DFT results

According to ωB97M-V/SMD//B3LYP-D4 with no outer waters, aqueous [Fe(C6H5O2)(H2O)4]⁺ (octahedral, quintet, ligand bound by 1 phenolic O and 1 phenolic OH, protonated at coordinated phenolic O; ligand, in any protonation state: catecholate) has a Fe partial atomic charge (IAO) of 1.41 e, a summed intrinsic-atomic-orbital charge over the catecholate ligand of -0.75 e, a ⟨q$_{IAO}$⟩ of the H₂O ligands of 0.08 e, a most positive IAO partial charge among the hydrogen atoms of 0.435 e and an electron spin population at the iron centre of 3.77. According to ωB97M-V/SMD//B3LYP-D4 with no outer waters, the monocation [FeBr(H$_2$O)$_5$]⁺ in water solution (octahedral geometry, quintet state) has a Fe partial atomic charge (IAO) of 1.38 e, a Br ligand charge (IAO) of -0.78 e, a ⟨q$_{IAO}$⟩ of the H₂O ligands of 0.08 e, a most positive IAO partial charge among the hydrogen atoms of 0.432 e and an electron spin population at the iron centre of 3.78. At the ωB97M-V/SMD//B3LYP-D4 with no outer waters level, [Fe(C$_6$H$_4$O$_2$)$_2$]²⁻(aq) (square planar, quintet, ligand bound by 4 phenolic O; ligand, in any protonation state: catecholate) shows a Fe partial atomic charge (IAO) of 1.33 e, a mean intrinsic atomic orbital charge per catecholate ligand of -1.67 e and an electron spin population at the iron centre of 3.72.